At the hybrid DFT (HSE06) level, a Si_{P} center in alpha-ZnP2 (P4_32_12, tetragonal) (site 8b at 0.18 0.7 0.44) shows a (+/0) CTL above the VBM of 0.18 eV, a (+/0) CTL below the CBM of 1.97 eV, a (0/−) CTL above the VBM of 0.77 eV and a (0/−) CTL below the CBM of 1.38 eV.

At the DD-RSH-CAM level, La on Ca's site in SrCaSn (Pnma) shows a (+/0) CTL above the VBM of 0.61 eV and a (+/0) CTL below the CBM of 0.00 eV.

At the DFT (r2SCAN) level, a chemically disordered alloy of Y4.5Sc1.5WO12 (R-3, rhombohedral) shows a cell volume per atom of 13.0 A^3/atom.

According to hybrid DFT (HSE06), C4H6FO6Tb (C2/m) (remark: 4f levels left out) has a calculated monolayer bandgap E_g of 6.59 eV.

According to DFT (r2SCAN), a neutral Cu vacancy in stannite Cu2HgGeS4 (I-42m) (Cu-rich) has a formation energy without structural relaxation of 0.74 eV.

According to r2SCAN+rVV10, K3Os(SO2)(CN)4·H2O(010) (P-1, triclinic) (top layer H, then OH (out of ONH), N (out of ONH) and KC, from the bulk band edges) has an electron affinity χ of 2.84 eV.

At the CCSD(T) embedded in RPA+ level, a neutral v_{O} center (on the site with bonds of Ga 1.87, Zn 1.98, Zn 1.98, Ga 2.15 Å) in ordered crystalline InGaZnO4 (charge state 0) (remark: this method missed its lab check) shows a formation energy E_f for μ = ½E(isolated O2) of 4.73 eV.

According to r2SCAN+rVV10, AuSnF6(010) (P-1, triclinic) (top layer F, then F and F) has an E_surf of 0.22 J/m2.

According to DFT (r2SCAN), Bi2O2Te(001) (I4/mmm, tetragonal) (top layer a half layer of Te, then Bi) has an average surface stress (f_xx + f_yy)/2 (positive in tension) of 0.2 N/m.

According to DFT (r2SCAN), SrO2(010) (Pnma, orthorhombic) (top layer SrO2, then SrO2) has an out-of-plane displacement of outer strontium atoms (positive away from the slab centre) of -0.08 angstrom and an out-of-plane displacement of outer oxygen atoms (positive away from the slab centre) of -0.02 angstrom.

At the DFT (r2SCAN) level, a random alloy of V0.5Nb0.5Pt2 (Immm) shows a cell volume per atom of 15.2 A^3/atom.

According to r2SCAN+rVV10, Ba4Fe3Se10(011) (P2_1/c, monoclinic) (top layer Ba, then Se, from the bulk band edges) has an ionization potential (IP) of 4.48 eV.

According to r2SCAN+rVV10, a self-trapped hole (STH) in Na3Tm2InSe6 (C2/m, monoclinic) (remark: no self-trapped carrier was found) has a trapping energy E_trap of 0.00 eV.

According to DFT (r2SCAN), Zr5Sn3Se(10-10) (P6_3/mcm, hexagonal) (top layer Zr, then Zr and Sn) has a workfunction of 3.54 eV.

At the hybrid DFT (HSE06) level, a chemically disordered alloy of InNb0.65Ta0.35O4 (P2/c, monoclinic) shows a calculated band gap including spin-orbit coupling of 4.91 eV, a calculated E_g^dir of 5.07 eV and a calculated bowing parameter b of the energy gap of 0.36 eV.

According to DFT (r2SCAN), V12PtAl3(010) (Pmmm, orthorhombic) (top layer 2 V, then V4PtAl) has a workfunction of 3.74 eV.